Calculated properties

Calculations on tricarbonyl(trimethylenemethane)ruthenium adsorbed on a full inhibitor layer of octylphosphonic acid (bound by OctPO3H2 → PC8H18O3* + ½ H2; 5.0 per nm²) on clean TiN(100) (10 Pa gas pressure, 1.78 nm² cell) with transition-state theory on r2SCAN+rVV10 (remark: not checked against measurements; with estimated vibrations) yield a log10 θeq of the intact molecule at 250 °C, neglecting reactions of -9.6.

With transition-state theory on r2SCAN+rVV10, we obtain for MoOCl4 adsorbed on amorphous SiO2 with 4.1 × 10¹⁴ F atoms/cm² (10 Pa gas pressure, 1.45 nm² cell) (remark: not checked against measurements; one patch of a glass that a learned potential made; the slab has a lower form) a log10 θeq of the intact molecule at 250 °C, neglecting reactions of -7.2.

Calculations on H2 adsorbed on β-Si3N4(0001) with 6.0 OH and 6.0 NH per nm², carrying the product of O-H* + Ru(PhEt)(Et-chd) → O-Ru(PhEt)(Et-chd·H)* (10 Pa gas pressure, 1.50 nm² cell) with transition-state theory on HSE06-D3(BJ)//r2SCAN+rVV10 (remark: not checked against measurements; the slab has a lower form) yield a log10 θeq of the intact molecule at 250 °C, neglecting reactions of -7.4.

With transition-state theory on rev-vdW-DF2//r2SCAN+rVV10, we obtain for tetrakis(dimethylamido)hafnium adsorbed on amino-functionalized HfO2(001) (monoclinic phase, μ-NH2 coverage 3.8/nm², μ-OH coverage 3.8/nm²) (10 Pa gas pressure, 1.06 nm² cell) (remark: not checked against measurements; crowded by its periodic images; the slab has a lower form) a log10 θeq of the intact molecule at 250 °C, neglecting reactions of -11.9.